DFT results

## La3GeCl3 (I4132)
r2SCAN+rVV10 results
energy of formation: -2.03 eV per atom

## GeI2F2 (C2/c)
r2SCAN+rVV10 results
energy of formation: -1.42 eV per atom

## BaSrSiS4 (P21/m)
r²SCAN results
energy of formation: -1.87 eV per atom

## LaYO2(O2) (P21/m)
r²SCAN results
energy of formation: -3.11 eV per atom

## Ge2TeSe (R-3m)
r2SCANh results
energy of formation: -0.04 eV per atom

## Ge4Se3S (P-1)
r2SCAN+D4 results
energy of formation: -0.23 eV per atom

## CuTa2Te4 (Pm)
r2SCAN+rVV10 results
energy of formation: -0.34 eV per atom

## SrPd5Sb3 (Cmcm)
r²SCAN results
energy of formation: -0.65 eV per atom

## β-SbBr3
HSE06+D3 results
energy of formation: -0.62 eV per atom
observed: SbBr3 (phase not stated): formation enthalpy -61.4 kcal/mol

## Ba3CrO5 (I4/mcm)
r²SCAN results
energy of formation: -2.79 eV per atom

## HfZr (P-6m2)
r²SCAN results
energy of formation: 0.01 eV per atom

## Ca48TiGe7O64 (Fm-3m)
r²SCAN results
energy of formation: -3.00 eV per atom

## In2AsP (P-4m2)
r2SCAN+rVV10 results
energy of formation: -0.35 eV per atom

## IrB (P-6m2)
r²SCAN results
energy of formation: -0.21 eV per atom

## anglesite (PbSO4)
r²SCAN results
energy of formation: -1.59 eV per atom
observed: formation enthalpy -918.4 kJ/mol (BaSO4 type, 298 K)

## Cs6MgO4 (P63mc)
r2SCAN+rVV10 results
energy of formation: -1.48 eV per atom

## CaAg11V12F72 (C2/m)
r²SCAN results
energy of formation: -2.63 eV per atom

## MnZn13 (C2/m)
r²SCAN results
energy of formation: 0.04 eV per atom

## HgGaSbTe (Pmn21)
r2SCAN+rVV10 results
energy of formation: -0.19 eV per atom

## Mg2CdTeSe2 (Cc)
r2SCAN+rVV10 results
energy of formation: -1.09 eV per atom

## defect chalcopyrite HgGa2Te4 (I-4)
HSE06 results
energy of formation: -0.41 eV per atom

## Sc2CS (R-3m)
r²SCAN results
energy of formation: -1.55 eV per atom

## PbZrO4 (P21)
r²SCAN results
energy of formation: -2.32 eV per atom

## Hf4AlSi (P4/mcc)
r²SCAN results
energy of formation: -0.55 eV per atom

## NdIr2Al2 (P4/nmm)
r²SCAN results
energy of formation: -0.96 eV per atom

## ScTa2S6 (C2/m)
r2SCAN+D4 results
energy of formation: -1.42 eV per atom

## Ba4SnS5 (I4)
r2SCAN+rVV10 results
energy of formation: -2.04 eV per atom

## Li3Ir2Al4 (P-3m1)
r²SCAN results
energy of formation: -0.68 eV per atom

## Pd2S3 (Pmmn)
optB86b-vdW results
energy of formation: -0.28 eV per atom

## ZrAsSe (Immm)
r2SCAN+rVV10 results
energy of formation: -1.31 eV per atom

## LiCaSb (Pnma)
r²SCAN results
energy of formation: -1.11 eV per atom

## gamma-Ni2Zn11
PBEsol results
energy of formation: -0.17 eV per atom